First-principles data

ordered Hg<sub>0.2</sub>Cd<sub>0.8</sub>Te (R3m, no. 160) by AMSET without the carriers' screening of phonons (r²SCAN's bands fitted to HSE06's, with spin-orbit coupling) → mobility of electrons at 300 K by AMSET 833 cm²/(V s), peak power factor with electrons at 300 K by AMSET 3.2 μW/(cm K²), Seebeck coefficient with 10¹⁹ electrons per cm³ at 300 K by AMSET -61 μV/K, peak figure of merit with electrons at 300 K for an assumed lattice 0.09, mobility of electrons at 300 K by AMSET along the second-best axis 933 cm²/(V s), rate at which polar phonons scatter electrons in the pure crystal at 300 K 23.8 per ps; vs measured: Hg0.2Cd0.8Te (alloy, F-43m): electron mobility = 1260 cm²/(V s) (298 K)
Ge1 Mg1 Sb2 (I-42d, no. 122) by AMSET without the carriers' screening of phonons (r²SCAN's bands fitted to HSE06's, with spin-orbit coupling) → mobility of holes at 300 K by AMSET 856 cm²/(V s), peak power factor with holes at 300 K by AMSET 16.0 μW/(cm K²), Seebeck coefficient with 10¹⁹ holes per cm³ at 300 K by AMSET 174 μV/K, peak figure of merit with holes at 300 K for an assumed lattice 0.25, mobility of holes at 300 K by AMSET along the second-best axis 551 cm²/(V s), rate at which polar phonons scatter holes in the pure crystal at 300 K 7.1 per ps
Ca2Ni5B4 (C2/m), no spin by DFT (r2SCAN) → calculated band gap 0.0 eV
high-temperature clinoenstatite (MgSiO3) (C2/c) by DFT (r2SCAN) → lattice thermal conductivity in r2SCAN at 300 K in the best direction 12.10 W/(m K)